First-principles data

compound; symmetry; system; theory; remark; result
ZrGe2O6; P42/mnm, tetragonal; -; DFT (r2SCAN); -; net magnetic moment 0.00 μB/atom
Rb5Au2Bi; I4/mcm; -; hybrid DFT (HSE06); -; "theoretical least direct gap 0.25 eV; theoretical band gap with spin-orbit coupling 0.00 eV"
TiHf2N3; I4/mmm, tetragonal; (001) face; DFT (r2SCAN); -; work function 2.15 eV
Ge3Si; P-4m2, tetragonal; -; DFT (r2SCAN); -; net magnetic moment 0.00 μB/atom
SnGaO3; P-31m, trigonal; -; DFT-PBEsol; -; formation energy -1.62 eV/atom
Al4BaS7; Pmn21, orthorhombic; -; G0W0 with the Bethe-Salpeter equation (from r2SCAN); -; "energy of the lowest direct exciton by G0W0 and the Bethe-Salpeter equation 4.85 eV; theoretical binding energy of the exciton that the optical gap counts 0.41 eV"
As2S5; P-1, triclinic; -; DFT (r2SCAN); -; "shear modulus 5 GPa; Young's modulus 14 GPa"
chalcopyrite BeGeP2; -; -; derived from the RPA on formation and cohesion (on r2SCAN's orbitals); -; heat of formation per weight by the RPA 1.039 kJ/g
LiSnCl3; R3c; -; DFT (r2SCAN); -; volume 25.6 Å³/atom
Ca2Al2SiO7; P-421m; -; DFT (r2SCAN); -; "shear modulus 59 GPa; Young's modulus 150 GPa"
Nb2LiO5; P-1, triclinic; -; DFT (r2SCAN); -; volume 10.9 Å³/atom
Sn2AuLa; P21/m, monoclinic; -; DFT (r2SCAN); -; formation energy -0.70 eV/atom
Pd2La2O5; P42/m, tetragonal; (110) face; r2SCAN+rVV10; -; surface energy 1.49 J/m2
Mn3Ge2; R-3m, rhombohedral; -; DFT (r2SCAN); -; "shear modulus 70 GPa; Young's modulus 159 GPa"
Au3PSe4; Pmn21, orthorhombic; (120) face; DFT (r2SCAN); -; surface energy 0.06 J/m2
CaCu2V2O8; P21/c; -; r2SCAN+U; the magnetic order is undecided; net magnetic moment 0.00 μB/atom